ordered ScSb0.5As0.5 in No. 166 was studied in r2SCAN, where its ρ equals 5.20 g/cm³, its E_hull (compound itself excluded from the hull) equals 19 meV/atom, its E_coh per atom equals 4.71 eV/atom and its DOS(E_F) equals 0.15 per eV per atom.

WO2 in No. 194 was studied in rev-vdW-DF2, where its ρ equals 10.28 g/cm³ and its E_hull (compound itself excluded from the hull) equals 34 meV/atom. When WO2 (MoO2 type, monoclinic, P21/c) is measured, the density is 10.82 g/cm³ (X-ray).

Within r2SCAN+rVV10, Ca2SnS4 in No. 81 is found to have a ρ of 2.89 g/cm³, an E_hull (compound itself excluded from the hull) of 82 meV/atom and an E_coh per atom of 4.45 eV/atom. Experimentally, Ca2SnS4 (orthorhombic, Pnma) has a density of 2.9256 g/cm³ (calculated from X-ray cell).

Within r2SCAN, Si8C7ONH in No. 156 is found to have a ρ of 3.01 g/cm³ and an E_coh per atom of 6.16 eV/atom.